Sr2RhIrZn6 (R-3m, rhombohedral) by r²SCAN => absorption of a small sphere in water (400 to 700 nm) 19 μm²/μm³, absorption of a small sphere in water (700 to 1350 nm) 9.9 μm²/μm³
Ca6IrAg5 (Cmmm) by r²SCAN => absorption of a small sphere in water (400 to 700 nm) 38 μm²/μm³, absorption of a small sphere in water (700 to 1350 nm) 5.7 μm²/μm³
Nb4VMo5 (P4/mmm, tetragonal) by r²SCAN => absorption of a small sphere in water (400 to 700 nm) 11 μm²/μm³, absorption of a small sphere in water (700 to 1350 nm) 3.8 μm²/μm³
Ca4Cu (C2/m, monoclinic) by r²SCAN => absorption of a small sphere in water (400 to 700 nm) 73 μm²/μm³, absorption of a small sphere in water (700 to 1350 nm) 4.6 μm²/μm³
Ba6SrMg5 (Immm) by r²SCAN => absorption of a small sphere in water (400 to 700 nm) 32 μm²/μm³, absorption of a small sphere in water (700 to 1350 nm) 9.0 μm²/μm³
AcIrZn (P6_3/mmc, hexagonal) by r²SCAN => absorption of a small sphere in water (400 to 700 nm) 14 μm²/μm³, absorption of a small sphere in water (700 to 1350 nm) 5.5 μm²/μm³
BiSc2TeO8 (Cmmm, orthorhombic) by r²SCAN => absorption of a small sphere in water (400 to 700 nm) 7.7 μm²/μm³, absorption of a small sphere in water (700 to 1350 nm) 15 μm²/μm³
Sc2Ni2Rh4C (I4/mmm, tetragonal) by r²SCAN => absorption of a small sphere in water (400 to 700 nm) 12 μm²/μm³, absorption of a small sphere in water (700 to 1350 nm) 3.9 μm²/μm³
Ca3PdPt8 (R-3m, rhombohedral) by r²SCAN => absorption of a small sphere in water (400 to 700 nm) 18 μm²/μm³, absorption of a small sphere in water (700 to 1350 nm) 3.9 μm²/μm³
LaNiIrSn2 (P4/nmm, tetragonal) by r²SCAN => absorption of a small sphere in water (400 to 700 nm) 17 μm²/μm³, absorption of a small sphere in water (700 to 1350 nm) 6.4 μm²/μm³
La2Ga3Ge (Fmmm) by r²SCAN => absorption of a small sphere in water (400 to 700 nm) 14 μm²/μm³, absorption of a small sphere in water (700 to 1350 nm) 3.4 μm²/μm³
Li2PtH2 (Immm) by r²SCAN => absorption of a small sphere in water (400 to 700 nm) 51 μm²/μm³, absorption of a small sphere in water (700 to 1350 nm) 1.9 μm²/μm³
Ca3Pd7Ga4 (C2/m, monoclinic) by r²SCAN => absorption of a small sphere in water (400 to 700 nm) 22 μm²/μm³, absorption of a small sphere in water (700 to 1350 nm) 5.0 μm²/μm³
Ta2V3Ir (P6_3/mmc, hexagonal) by r²SCAN => absorption of a small sphere in water (400 to 700 nm) 10 μm²/μm³, absorption of a small sphere in water (700 to 1350 nm) 3.5 μm²/μm³
ScZrAl2 (P4/mmm, tetragonal) by r²SCAN => absorption of a small sphere in water (400 to 700 nm) 15 μm²/μm³, absorption of a small sphere in water (700 to 1350 nm) 6.4 μm²/μm³
Ba2CaPt9 (R-3m, rhombohedral) by r²SCAN => absorption of a small sphere in water (400 to 700 nm) 17 μm²/μm³, absorption of a small sphere in water (700 to 1350 nm) 4.2 μm²/μm³
Rb2CdNpO6 (Fm-3m, cubic) by r²SCAN => absorption of a small sphere in water (400 to 700 nm) 7.9 μm²/μm³, absorption of a small sphere in water (700 to 1350 nm) 7.4 μm²/μm³
TiNi5Ge (P4/mmm) by r²SCAN => absorption of a small sphere in water (400 to 700 nm) 11 μm²/μm³, absorption of a small sphere in water (700 to 1350 nm) 2.1 μm²/μm³
Zr2Ni2Bi (P4/mbm, tetragonal) by r²SCAN => absorption of a small sphere in water (400 to 700 nm) 12 μm²/μm³, absorption of a small sphere in water (700 to 1350 nm) 4.2 μm²/μm³
Ca2Ag3Sn4 (Fmmm, orthorhombic) by r²SCAN => absorption of a small sphere in water (400 to 700 nm) 17 μm²/μm³, absorption of a small sphere in water (700 to 1350 nm) 3.5 μm²/μm³
In8Sn2Bi (C2/m, monoclinic) by r²SCAN => absorption of a small sphere in water (400 to 700 nm) 5.9 μm²/μm³, absorption of a small sphere in water (700 to 1350 nm) 1.3 μm²/μm³
Li2V6O13 (C2/m, monoclinic) by r2SCAN+U => absorption of a small sphere in water (400 to 700 nm) 6.2 μm²/μm³, absorption of a small sphere in water (700 to 1350 nm) 5.4 μm²/μm³
CaAgBi2 (P4/nmm, tetragonal) by r2SCAN+rVV10 => absorption of a small sphere in water (400 to 700 nm) 23 μm²/μm³, absorption of a small sphere in water (700 to 1350 nm) 4.0 μm²/μm³
CaMg5Ga2 (Immm, orthorhombic) by r²SCAN => absorption of a small sphere in water (400 to 700 nm) 12 μm²/μm³, absorption of a small sphere in water (700 to 1350 nm) 4.4 μm²/μm³